Task: estimate the PBE result for a slab cut parallel to the (010) plane of Co-Fe compound CoFe (slab thickness ca. 10 Å, Miller indices {110} referred to the underlying cubic lattice).
Answer: density of states within about 0.2 eV of the Fermi energy 0.879 states/eV per atom, spin polarization P close to the Fermi level -66.40 % and largest local spin magnetic moment μ_spin 2.876 Bohr magnetons

Q: What does PET-OMat-S+D3(BJ) (machine-learned potential) give for Hf₂SnS₃Se₃ [Cm]?
A: The compression modulus is 39 GPa.

Task: estimate the PBEsol result for the (001) surface of theta-Al2O3 [C2/m] (10.9 Å film).
Answer: mean NN distance 1.774 Å, slab thickness between the outermost nuclei 9.953 Å and shortest interatomic distance 1.716 Å

Task: estimate the r²SCAN result for neutral Si_Ta in TaSiC₂ [P6₃mc] (supercell size: 32 atoms).
Answer: density of states within about 0.4 eV of the Fermi energy 0.290 states/eV per atom

Task: estimate the PBE result for the (010) facet of TiSi (titanium silicide) [Cmmm] (film thickness 12.4 Å).
Answer: density of states within about 0.2 eV of the Fermi energy 0.665 states/eV per atom

Task: estimate the LDA result for the (111) facet of Cs₂SnI₆ (cesium tin iodide) [Fm3̄m] (film thickness 20.9 Å).
Answer: γ_surf 0.12 J/m²

Task: estimate the MACE-MPA-0 (machine-learned potential) result for aurivilliusite (Hg₂OI) (remark: doubtful: it includes the strain energy of another functional's geometry).
Answer: E_f -0.39 eV/atom

Task: estimate the PBE result for the (010) surface of Ta2NbN3 [Ima2] (13.4 Å film).
Answer: work function φ 4.55 eV